## HfZrMoN3 in No. 186, tin-for-molybdenum substitution, 1-in-8 replacement
GGA-PBEsol results
density of states within about 0.4 eV of the Fermi level: 0.448 states/eV per atom

## TiNb7 in No. 139, (100) surface plane, 11.5 Å thick layer
r²SCAN results
mean distance to the nearest neighbour: 2.756 Å
distance between the film's outermost nuclei: 9.174 Å
shortest distance between two atoms: 2.716 Å

## PdCuSn4 in Fmmm
N12 results
density of states within about 0.4 eV of the Fermi level: 0.425 states/eV per atom

## Mg2HgZnS4 in No. 156, cadmium-for-mercury substitution, 1-in-4 replacement
HSE results
theoretical widest gap near the Fermi level: 2.344 eV
theoretical gap between filled and empty levels: 2.344 eV

## CoPt3Cu3Ni in C2
MACE-MPA-0 (machine-learned potential) results
volume: 13.2 Å³ per atom

## potassium ditungstate (K2W2O7) in No. 14, (010) surface plane, 20.6 Å thick layer
HSE12s results
electron affinity: 2.84 eV

## Fe5Co3 in No. 229
PET-OMat-S (machine-learned potential) results
volume: 11.5 Å³ per atom

## HfZr3S8 in No. 166
LDA results
remark: doubtful: it includes the strain energy of another functional's geometry
energy of mixing from HfS2 and ZrS2 in the R-3m structure: 0.558 meV/atom

## AlGa5N5P in No. 1
r²SCAN results
volume: 12.5 Å³ per atom

## Sc7Ge2Te2 in No. 44, (010) surface plane, 20.6 Å thick layer
r²SCAN results
density of states within about 0.2 eV of the Fermi level: 0.922 states/eV per atom

## FeGaAl in No. 107, (100) surface plane, 12.1 Å thick layer
MGGAC results
theoretical band gap: 0.00 eV

## Al2PAs in No. 29
HSE results
volume: 19.9 Å³ per atom

## Hf3Pt2PdZnIn2 in No. 38
OFR2 results
density of states within about 0.2 eV of the Fermi level: 0.294 states/eV per atom

## RbLiPdF6 in No. 149, (11-20) surface plane, 10.5 Å thick layer
WC results
ionization energy: 7.36 eV

## RuIr3Si2 in No. 26
PBEsol+DMFT results
largest lasting moment of a d shell in the paramagnet: 0.064 μB
largest instantaneous moment of a d shell: 1.470 μB

## Y4Sb3S in No. 65, neutral missing antimony atom (site 1 of 2), 32-site supercell
HSE results
density of states within about 0.4 eV of the Fermi level: 0.296 states/eV per atom

## ZrSe2Br2 in No. 12, chlorine-for-bromine substitution, 1-in-12 replacement
HSE06+D3 results
lattice constant a: 6.753 Å
lattice constant b: 12.42 Å
lattice constant c: 7.190 Å
mean distance from the doped site to its 2 nearest neighbours: 2.617 Å
change in volume per atom: -0.739 %

## GdMnGe2O7 in No. 67, fluorine-for-oxygen substitution (next to 2 Ge), 1-in-28 replacement
RS-DDH results
theoretical widest gap near the Fermi level: 2.571 eV
theoretical gap between filled and empty levels: 0.725 eV
net spin moment of the cell: 45 μB
largest spin moment on one atom: 6.936 μB

## orthorhombic lanthanum tantalate, rhodium-for-tantalum substitution, 1-in-4 replacement
HSE results
remark: doubtful: it includes the strain energy of another functional's geometry
substitution energy: 9.41 eV

## wolframite-type scandium niobate in No. 13, vanadium-for-scandium substitution, 1-in-4 replacement
PBEsol+DMFT results
largest lasting moment of a d shell in the paramagnet: 1.938 μB
largest instantaneous moment of a d shell: 2.142 μB

## Cd3HgTe4 in No. 156, (11-20) surface plane, 11.5 Å thick layer
PET-OMAD-S+D3(BJ) (machine-learned potential) results
surface energy: 0.43 J/m²

## SrMnTeO6 in No. 149, (11-20) surface plane, 7.6 Å thick layer
HSE12 results
electron affinity: 4.32 eV

## BaCo2Ga5 in Immm
HSE results
density of states within about 0.2 eV of the Fermi level: 0.389 states/eV per atom

## IrNiSi in No. 216, antimony-for-silicon substitution, 1-in-8 replacement
rev-vdW-DF2 results
remark: doubtful: it includes the strain energy of another functional's geometry
substitution energy: 2.24 eV